{"formula": "Mn8WSi15O40", "sg": "P-1", "xc": "r2SCAN+U", "remark": "the magnetic order is undecided", "net spin moment [μB per atom]": 0.3}
{"formula": "SrGeN2", "sg": "P21/c", "xc": "r2SCAN meta-GGA", "net spin moment [μB per atom]": 0.0}
{"formula": "Ga2AsTe", "sg": "P-3m1", "xc": "r2SCAN+rVV10", "net spin moment [μB per atom]": 0.0}
{"formula": "CdMn12Al7Si11O44(AsO4)", "sg": "P1", "xc": "r2SCAN+U", "remark": "the magnetic order is undecided", "net spin moment [μB per atom]": 0.1}
{"formula": "Ir2TaGa", "sg": "I4/mmm", "xc": "r2SCAN meta-GGA", "net spin moment [μB per atom]": 0.0}
{"formula": "NaTaSe2", "sg": "R3m", "xc": "r2SCAN+rVV10", "net spin moment [μB per atom]": 0.0}
{"formula": "ScZrBi2", "sg": "R-3m", "xc": "r2SCAN+rVV10", "net spin moment [μB per atom]": 0.0}
{"formula": "Sr3AlSb3", "sg": "Cmce", "xc": "r2SCAN+rVV10", "net spin moment [μB per atom]": 0.0}
{"formula": "Ag12Mo4O17", "sg": "P2/m", "xc": "r2SCAN meta-GGA", "net spin moment [μB per atom]": 0.0}
{"formula": "Y4C5", "sg": "Pbam", "xc": "r2SCAN meta-GGA", "net spin moment [μB per atom]": 0.0}
{"formula": "Ru3Pt", "sg": "P-3m1", "xc": "r2SCAN meta-GGA", "net spin moment [μB per atom]": 0.0}
{"formula": "KPt8Si8", "sg": "P422", "xc": "r2SCAN meta-GGA", "net spin moment [μB per atom]": 0.0}
{"formula": "Zr5In4", "sg": "P4/mmm", "xc": "r2SCAN meta-GGA", "remark": "the magnetic order is undecided", "net spin moment [μB per atom]": 0.1}
{"formula": "KH4B5C2O8", "sg": "Pma2", "xc": "r2SCAN meta-GGA", "net spin moment [μB per atom]": 0.0}
{"formula": "Ac2MgHfO6", "sg": "R-3", "xc": "PBE0", "net spin moment [μB per atom]": 0.0}
{"formula": "Y2ThSiON4", "sg": "I4/mcm", "xc": "r2SCAN meta-GGA", "net spin moment [μB per atom]": 0.0}
{"formula": "Ta5CN4", "sg": "Amm2", "xc": "r2SCAN meta-GGA", "net spin moment [μB per atom]": 0.0}
{"formula": "Mg38GeO40", "sg": "P2/m", "xc": "r2SCAN meta-GGA", "net spin moment [μB per atom]": 0.0}
{"formula": "Cd3SiAs2S2", "sg": "P-4m2", "xc": "r2SCAN meta-GGA", "net spin moment [μB per atom]": 0.0}
{"formula": "ZrCuGa", "sg": "F-43m", "xc": "r2SCANh", "net spin moment [μB per atom]": 0.0}
{"formula": "Ti6MnCu4Cd2", "sg": "I4/mmm", "xc": "r2SCAN meta-GGA", "remark": "the magnetic order is undecided", "net spin moment [μB per atom]": 0.1}
{"formula": "FeAsO3", "sg": "P21/c", "xc": "r2SCAN+U", "net spin moment [μB per atom]": 0.0}
{"formula": "Ag2PbTe3", "sg": "P-3m1", "xc": "r2SCAN+rVV10", "net spin moment [μB per atom]": 0.0}
{"formula": "Sr7PbO8", "sg": "Fm-3m", "xc": "r2SCAN+rVV10", "net spin moment [μB per atom]": 0.0}
{"formula": "Hf2ZrO6", "sg": "P21/c", "xc": "r2SCAN meta-GGA", "net spin moment [μB per atom]": 0.0}
{"formula": "Li2IrO3", "sg": "P21/m", "xc": "r2SCAN meta-GGA", "net spin moment [μB per atom]": 0.0}
{"formula": "LiCuZnGeS4", "sg": "I-4", "xc": "HSE06+D3", "net spin moment [μB per atom]": 0.0}
{"formula": "Ag15ZnTiP15N32", "sg": "I-4", "xc": "r2SCANh", "net spin moment [μB per atom]": 0.0}
{"formula": "CuGaCl4", "sg": "I-4", "xc": "r2SCAN meta-GGA", "net spin moment [μB per atom]": 0.0}
{"formula": "Ca7Zn4Ge6", "sg": "Cmmm", "xc": "r2SCAN meta-GGA", "net spin moment [μB per atom]": 0.0}
{"formula": "TcBe3", "sg": "P63/mmc", "xc": "r2SCAN meta-GGA", "net spin moment [μB per atom]": 0.1}
{"formula": "Ca3In2P4", "sg": "Pnnm", "xc": "r2SCAN meta-GGA", "net spin moment [μB per atom]": 0.0}